(102) CuZn2GaTe4 surface in I-42m | the study of adsorption in HSE06+D4 (starting from r2SCAN's structures) | adsorption energy of CO by HSE06+D4: -0.66 eV
(100) calcium indate surface in Pnma, slab: large | the study of adsorption in HSE06+D4 (starting from r2SCAN's structures) | adsorption energy of CO by HSE06+D4: -0.44 eV
(610) Pt2Ga surface in Pmma | the study of adsorption in HSE06+D4 (starting from r2SCAN's structures) | adsorption energy of CO by HSE06+D4: -2.10 eV
(110) ZnBeTe2 surface in I-42d, slab: large | the study of adsorption in HSE06+D4 (starting from r2SCAN+rVV10's structures) | adsorption energy of CO by HSE06+D4: -0.86 eV
(11-20) wurtzite zinc oxide surface, slab: large | the study of adsorption in HSE06+D4 (starting from r2SCAN's structures) | adsorption energy of CO by HSE06+D4: -0.52 eV
(0001) Ga2Hf5N3 surface in R-3m | the study of adsorption in HSE06+D4 (starting from r2SCAN's structures) | adsorption energy of CO by HSE06+D4: -3.051 eV
(116) Ca2Pt7AlP3 surface in I-4m2 | the study of adsorption in HSE06+D4 (starting from r2SCAN's structures) | adsorption energy of CO by HSE06+D4: -1.88 eV
(010) YInTe3 surface in Ama2 | the study of adsorption in HSE06+D4 (starting from r2SCAN+rVV10's structures) | adsorption energy of CO by HSE06+D4: -0.10 eV